Computed values

With r²SCAN+D3(BJ), we obtain for C₈H₆O₂ [P2₁/c] a crystallographic density Dx of 1.407 g/cc, an average nearest-neighbor distance of 1.149 Å, a length of lattice vector a of 7.458 Å, a unit cell dimension b of 5.168 Å, a unit-cell parameter c of 9.100 Å and a β (conventional cell) of 115.5 deg.
Calculations on the Y-Hg-Pb compound YHgPb [P6₃mc] with DFT-PBEsol yield a crystallographic density Dx of 10.76 g/cc, an average nearest-neighbor distance of 3.042 Å, a length of lattice vector a of 5.050 Å, a unit-cell parameter c of 6.940 Å and a mean Y-site bond distance (CN = 14) of 3.408 Å.
With DFT-HSE06, we obtain for CsKTeF₆ [P312] a crystallographic density Dx of 3.138 g/cc, an average nearest-neighbor distance of 2.250 Å, a length of lattice vector a of 6.549 Å, a unit-cell parameter c of 5.893 Å and a mean Te-site bond distance (CN = 6) of 2.074 Å.
Calculations on the Cu-Al compound CuAl₃ [Pm-3m] with DFT-r2SCAN yield a crystallographic density Dx of 4.087 g/cc, an average nearest-neighbor distance of 2.748 Å, a length of lattice vector a of 3.886 Å and a mean Al-site bond distance (CN = 12) of 2.748 Å.
Calculations on divanadium nitride [I4₁/amd] with DFT-r2SCAN yield a crystallographic density Dx of 6.053 g/cc, an average nearest-neighbor distance of 1.939 Å, a length of lattice vector a of 3.991 Å, a unit-cell parameter c of 7.984 Å and a mean V-site bond distance (CN = 3) of 1.977 Å. In experiments on V2N (hexagonal, P-31m), the density is 5.99 g/cm³ (theoretical density).
Calculations on calcium fluorosilicate [R-3] with DFT-HSE06 (remark: doubtful: the pseudopotential, basis or grid may have caused an error) yield a crystallographic density Dx of 2.530 g/cc. As measured, CaSiF6 (phase not stated) has a density of 2.66 g/cm³ (291 K).
Calculations on the sodium indium nickel fluoride Na₂InNiF₈ [P2/m] with rev-vdW-DF2 yield a crystallographic density Dx of 3.844 g/cc, an average nearest-neighbor distance of 1.979 Å, a length of lattice vector a of 4.980 Å, a unit cell dimension b of 6.467 Å, a unit-cell parameter c of 4.986 Å and a β (conventional cell) of 91.89 deg.
Calculations on SrSiOSe2 [P212121] with DFT-r2SCAN yield a crystallographic density Dx of 4.056 g/cc, an average nearest-neighbor distance of 2.073 Å, a length of lattice vector a of 4.637 Å, a unit cell dimension b of 8.300 Å, a unit-cell parameter c of 12.32 Å and a mean Si-site bond distance (CN = 2) of 1.660 Å.